compound; space group; theory; remark; phonon-limited resistivity at 300 K [μΩ cm]; lab value
trigonal PdRh; P3̄m1; PBEsol; -; 13.4; -
cubic CdCu₃; Pm3̄m; r2SCAN; -; 3.7; -
cubic Ti₃P; Pm3̄n; PBEsol; doubtful; 101.3; -
tetragonal In₂ZnLaAl; I4mm; r2SCAN; -; 20.4; -
WRu3; P63/mmc; PBEsol; -; 23.3; -
tetragonal Au₃Mg; I4/mmm; r2SCAN; -; 5.9; -
Hf2GeN; P63/mmc; PBEsol; -; 15.7; -
rhombohedral GaTa₂C; R3m; r2SCAN; -; 15.9; -
orthorhombic IrRu₇; Fmm2; r2SCAN; -; 7.4; -
tetragonal Al₄Ga₂CuY; P4/mmm; PBEsol; -; 30.2; -
tetragonal W₅Ta₃; P4/mmm; r2SCAN; -; 5.0; -
WIr4Al3; P4/mmm; PBEsol; -; 10.8; -
orthorhombic Al₂GaIr; Cmcm; PBEsol; -; 28.8; -
α-Ta₂C; P3̄m1; PBEsol; -; 14.7; resistivity = 49 μΩ cm (293 K)
tetragonal AuPd₂Zr; I4/mmm; r2SCAN; -; 10.1; -
trigonal V₃Ta₂CN₄; P3m1; PBEsol; -; 32.9; -